DFT (r2SCAN) run on orthorhombic Ca-Pd-In compound CaPdIn3 (Pnma) finished: mean Bader charge (Ca) = 1.38 e, mean Bader charge (Pd) = -1.04 e, mean Bader charge (In) = -0.11 e
DFT (r2SCAN) run on orthorhombic Y7Au2S2 (yttrium gold sulfide) (Imm2) (remark: metallic, and in good metals electrons carry most of the heat) finished: bulk over shear modulus = 1.95, longitudinal sound speed = 4.18 km/s, transverse sound speed = 2.31 km/s, mean sound speed = 2.57 km/s, Debye temperature = 261 K, minimum lattice thermal conductivity = 0.57 W/(m K)
DFT (r2SCAN) run on cubic TiV3N4 (titanium vanadium nitride) (Pm-3m) finished: mean spins with what they induce (V) = 1.63 μB
r²SCAN+U run on orthorhombic MgFeInO4 (magnesium iron indium oxide) (Imma) finished: volume = 11.6 Å³ per atom
DFT (r2SCAN) run on trigonal LiLaZn2Ge2 (lithium lanthanum zinc germanide) (P-3m1) finished: mean Bader charge (Li) = 0.87 e, mean Bader charge (La) = 1.48 e, mean Bader charge (Zn) = -0.02 e, mean Bader charge (Ge) = -1.16 e
DFT (r2SCAN) run on Ti2Fe4Ga3 (P-3m1) finished: field gradient Vzz (Ti) = 1.74 ×10²¹ V/m², field gradient's asymmetry (Ti) = 0.78, quadrupole coupling size (Ti) = 10.4 MHz, highest NQR line (Ti) = 2.08 MHz
r²SCAN+U run on trigonal Rb2CeCrO4 (rubidium cerium chromium oxide) (P-3m1) finished: site moments (Ce) = 0.85 μB, site moments (Cr) = 2.74 μB
DFT (r2SCAN) run on tetragonal Mg-Zn-Ga compound Mg2ZnGa (P4/mmm) finished: interband ε2 (0.5 eV) = 75, interband ε2 (0.75 eV) = 55, interband ε2 (1 eV) = 31, interband ε2 (1.25 eV) = 21, interband ε2 (1.5 eV) = 13, interband ε2 (2 eV) = 5.0
DFT (r2SCAN) run on Ti6PdGe (Pm-3) finished: interband ε2 (0.5 eV) = 96, interband ε2 (0.75 eV) = 67, interband ε2 (1 eV) = 56, interband ε2 (1.25 eV) = 58, interband ε2 (1.5 eV) = 46, interband ε2 (2 eV) = 16
DFT (r2SCAN) run on monoclinic Ta-Mo compound Ta3Mo8 (C2/m) finished: shear modulus = 114 GPa, Young's modulus = 297 GPa, Poisson ratio = 0.31, density = 12.2 g/cm³, hydrostatic bulk modulus = 256 GPa, universal anisotropy index = 0.28
DFT (r2SCAN) run on tetragonal Y-Mg-Zn compound YMg2Zn2 (I4/mmm) finished: interband ε2 (3 eV) = 10, interband ε2 (5 eV) = 4.2
r²SCAN+rVV10 run on monoclinic K2PuI4Cl2 (C2/m) finished: nearest neighbours (Pu–Cl) = 2.58 Å, nearest neighbours (Pu–I) = 2.99 Å, nearest neighbours (K–Cl) = 3.15 Å
DFT (r2SCAN) run on LaEu2PdPt2Pb3 (Amm2) finished: resistivity times mean free path along worst axis = 40.0 ×10⁻¹⁶ Ω m²
DFT (r2SCAN) run on tetragonal Sc-Zr-Sn compound ScZrSn (P4/nmm), 119Sn Mössbauer spectrum finished: isomer shift against CaSnO3 or SnO2 (Sn) = 1.71 mm/s, quadrupole splitting (Sn) = 0.31 mm/s, field gradient Vzz (Sn) = -3.72 ×10²¹ V/m², field gradient's asymmetry (Sn) = 0.00
DFT (r2SCAN) run on hexagonal Sr-Ga-Bi compound Sr5Ga5Bi (P-6m2) finished: volume = 27.9 Å³ per atom
r²SCAN+rVV10 run on monoclinic C6H6LiNO4 (P2_1/c) finished: electron mass (at 5° from a) = 2.1 m_e, electron mass (along b) = 4.7 m_e, electron mass (at 5° from the normal to the ab plane) = 9.8 m_e